Computed values

| crystal | symmetry | system | theory | result |
|---|---|---|---|---|
| Y4HfZrO10 | Amm2 | +1.5% biaxial strain in the (100) plane | PBE | longest Y bond length in the first coordination shell 2.451 Å; ε_⊥ (normal to the (100) plane) -0.979 % |
| LaYTa2O8 | P2 | +0.8% uniaxial strain along [001] | PBEsol | longest Y bond length in the first coordination shell 2.554 Å; strain averaged over the two transverse directions -0.274 % |
| Y2Sc3N5 | C2/m | -0.75% biaxial strain in the (001) plane | PBEsol | longest Y bond length in the first coordination shell 2.396 Å; ε_⊥ (normal to the (001) plane) 0.389 % |
| YLuSi2O7 | C2 | +1.5% uniaxial strain along [010] | PBEsol | longest Y bond length in the first coordination shell 2.334 Å; strain averaged over the two transverse directions -0.479 % |
| YScTa2O8 | P2 | -1.6% uniaxial strain along [010] | PBEsol | longest Y bond length in the first coordination shell 2.330 Å; strain averaged over the two transverse directions 0.297 % |
| YSc6InN8 | C2/m | +3% biaxial strain in the (001) plane | PBEsol | longest Y bond length in the first coordination shell 2.405 Å; ε_⊥ (normal to the (001) plane) -1.565 % |
| In2GaYN4 | Pm | at 3 GPa | r2SCAN | longest Y bond length in the first coordination shell 2.293 Å; volumetric strain -2.054 % |
| LuYIn4Ga2 | Pmm2 | +1% biaxial strain in the (001) plane | PBEsol | longest Y bond length in the first coordination shell 3.189 Å; ε_⊥ (normal to the (001) plane) -0.761 % |
| YSc2InN4 | Pmm2 | - | PBEsol | longest Y bond length in the first coordination shell 2.383 Å |
| Y3GeN3O2 | Fmm2 | +0.75% biaxial strain in the (001) plane | r2SCAN | longest Y bond length in the first coordination shell 2.795 Å; ε_⊥ (normal to the (001) plane) -0.466 % |
| YSc2N3 | C2/m | +1.5% biaxial strain in the (001) plane | PBE | longest Y bond length in the first coordination shell 2.401 Å; ε_⊥ (normal to the (001) plane) -0.665 % |
| YNbCoAu | Amm2 | +1.5% uniaxial strain along [001] | r2SCAN | longest Y bond length in the first coordination shell 2.842 Å; strain averaged over the two transverse directions -0.491 % |